Computed values

crystal  case  method  remark  initial-state N 1s binding-energy shift from the perfect crystal (one atom 1.1 Å from the defect's centre) [eV]  initial-state N 1s binding-energy shift from the perfect crystal (mean over 2 atoms 2.4 Å from the defect's centre) [eV]  initial-state N 1s binding-energy shift from the perfect crystal (one atom 2.6 Å from the defect's centre, the lower in value of 2 sorts there) [eV]  initial-state N 1s binding-energy shift from the perfect crystal (one atom 2.6 Å from the defect's centre, the higher in value of 2 sorts there) [eV]  initial-state N 1s binding-energy shift from the perfect crystal (one atom 3.2 Å from the defect's centre) [eV]  initial-state N 1s binding-energy shift from the perfect crystal (one atom 3.5 Å from the defect's centre, the lower in value of 2 sorts there) [eV]
alpha-gallium mononitride  Si–Sc defect pair (Si_Ga–Sc_Ga), charge state +1  r²SCAN  such values missed their lab check  0.30  0.78  -0.08  -0.01  0.71  -0.14